First-principles data

At the transition-state theory on RPBE//r2SCAN+rVV10 level, the reaction O-SiH(NMe2)2* + H2O → O-SiH(NMe2)(OH)* + HNMe2 (co-reactant's ligand exchange; following O-H* + SiH(NMe2)3 → O-SiH(NMe2)2* + HNMe2; the grafted Si is bonded to one O of the surface) on low-cristobalite SiO2(101) with 4.9 single silanol groups per square nanometre (1.63 nm² surface cell) (remark: r2SCAN+rVV10 missed its lab check on barriers; a higher saddle may lie on the way) shows a log10 of the reaction rate per free site in s⁻¹ from the gas at 1 Torr and 100 °C of -13.1, a log10 of the reaction rate per free site in s⁻¹ from the gas at 1 Torr and 200 °C of -10.2, a log10 of the reaction rate per free site in s⁻¹ from the gas at 1 Torr and 300 °C of -8.3 and a log10 of the reaction rate per free site in s⁻¹ from the gas at 1 Torr and 400 °C of -6.9.

According to transition-state theory on RPBE//r2SCAN+rVV10, the etch step (*Si)3SiBr + HBr(g) → (*Si)2SiBr2 + *SiH (HBr breaking the Si-Si back bond) on H-terminated Si(111) (one H per surface Si atom) (1.15 nm² surface cell) (remark: r2SCAN+rVV10 missed its lab check on barriers; a higher saddle may lie on the way; a lower path may exist; other bonds change too) has a log10 of the reaction rate per free site in s⁻¹ from the gas phase at 1 Torr and 25 °C of -36.7, a log10 of the reaction rate per free site in s⁻¹ from the gas phase at 1 Torr and 250 °C of -19.8 and a log10 of the reaction rate per free site in s⁻¹ from the gas phase at 1 Torr and 600 °C of -10.8.